Calculated properties

Calculations on an O atom (bonded to 1 In, 1 Ga and 1 Zn; 2.82 Å from the defect) at an O vacancy holding one H (charge +1; as H on metal; the missing O was bonded to 3 In; nearest metals In at 2.1 Å, In at 2.1 Å, In at 2.2 Å, Zn at 2.9 Å and Ga at 3.4 Å) in amorphous phase of InGaZnO4 (3 K/ps quench) with r2SCAN meta-GGA (remark: such values missed their lab check; a learned potential made the glass) yield a nuclear quadrupole coupling constant C_Q of ¹⁷O of 5.30 MHz and a quadrupolar asymmetry of 0.58.

With transition-state theory on CCSD(T)//ωB97M-V, we obtain for the gas-phase reaction Ir(acac)(chd) + H2 → IrH(chd) + Hacac (acac: acetylacetonato, chd: 1,3-cyclohexadiene) (remark: not checked against measurements; the saddle lies below the separated products; oxidative addition wasn't searched) a log10 of the pseudo-first-order rate coefficient (s⁻¹) at 200 °C under 100 Pa of the co-reactant of -9.2, a log10 of the pseudo-first-order rate coefficient (s⁻¹) at 300 °C under 100 Pa of the co-reactant of -6.9 and a log10 of the pseudo-first-order rate coefficient (s⁻¹) at 400 °C under 100 Pa of the co-reactant of -5.3.